| Compound | Space group | Theory | Result |
|---|---|---|---|
| Ta₃Au₄ | I4/mmm | DFT-r2SCAN | Au–Au nearest-neighbor distance 2.83 angstrom; minimum Ta–Au interatomic distance 2.84 angstrom; Ta–Ta nearest-neighbor distance 2.84 angstrom |
| SrCaAu4Zn2 | R-3m | DFT-r2SCAN | minimum Au–Zn interatomic distance 2.67 angstrom; minimum Ca–Au interatomic distance 3.08 angstrom; minimum Sr–Au interatomic distance 3.28 angstrom |
| CsPaP₂ | R-3m | r2SCAN+rVV10 | minimum Pa–P interatomic distance 2.77 angstrom; minimum Cs–P interatomic distance 3.62 angstrom |
| La2PdIn8 | P4/mmm | DFT-r2SCAN | minimum Pd–In interatomic distance 2.81 angstrom; In–In nearest-neighbor distance 2.99 angstrom; minimum La–In interatomic distance 3.32 angstrom |
| Mn4Al3 | C2/m | DFT-r2SCAN | Mn–Mn nearest-neighbor distance 2.65 angstrom; minimum Mn–Al interatomic distance 2.67 angstrom |
| Ca4Pd3 | C2/m | DFT-r2SCAN | minimum Ca–Pd interatomic distance 2.89 angstrom |
| RbNaAgSb | P2₁/m | r2SCAN+rVV10 | minimum Ag–Sb interatomic distance 2.69 angstrom; minimum Na–Sb interatomic distance 3.25 angstrom; minimum Rb–Ag interatomic distance 3.47 angstrom |
| La₂₀Cr₈C₁₂Te₇ | Fm-3m | DFT-r2SCAN | minimum Cr–C interatomic distance 1.96 angstrom; minimum La–C interatomic distance 2.52 angstrom; minimum La–Te interatomic distance 3.39 angstrom |
| HfZrCCl₂ | P3m1 | r2SCAN+rVV10 | minimum Hf–C interatomic distance 2.26 angstrom; minimum Zr–C interatomic distance 2.32 angstrom; minimum Hf–Cl interatomic distance 2.64 angstrom; minimum Zr–Cl interatomic distance 2.66 angstrom |
| C₅H₆ClCrNO₃ | Cc | r2SCAN+rVV10 | minimum N–H interatomic distance 1.03 angstrom; minimum H–C interatomic distance 1.08 angstrom; minimum Cr–O interatomic distance 1.59 angstrom; minimum Cr–Cl interatomic distance 2.17 angstrom |
| CsYUSe₅ | Cmcm | r2SCAN+rVV10 | Se–Se nearest-neighbor distance 2.36 angstrom; minimum Y–Se interatomic distance 2.82 angstrom; minimum U–Se interatomic distance 2.92 angstrom; minimum Cs–Se interatomic distance 3.65 angstrom |
| CoNi₂Cu | Pmmm | DFT-r2SCAN | Ni–Ni nearest-neighbor distance 2.45 angstrom; minimum Co–Ni interatomic distance 2.46 angstrom; Cu–Cu nearest-neighbor distance 2.48 angstrom |
| SrAg₂MgCl₆ | R3 | r2SCAN+rVV10 | minimum Mg–Cl interatomic distance 2.51 angstrom; minimum Ag–Cl interatomic distance 2.63 angstrom; minimum Sr–Cl interatomic distance 2.84 angstrom |
| Ca₆Au₂NS | P2₁/c | r2SCAN+rVV10 | minimum Ca–N interatomic distance 2.40 angstrom; minimum Ca–S interatomic distance 2.74 angstrom; minimum Ca–Au interatomic distance 3.02 angstrom |
| Mn₂TiTe₄ | C2/m | DFT-r2SCAN | minimum Mn–Te interatomic distance 2.78 angstrom; minimum Ti–Te interatomic distance 2.79 angstrom |
| RbTl2PuF6 | P21/c | r2SCAN+U | minimum Pu–F interatomic distance 2.29 angstrom; minimum Tl–F interatomic distance 2.69 angstrom; minimum Rb–F interatomic distance 2.77 angstrom |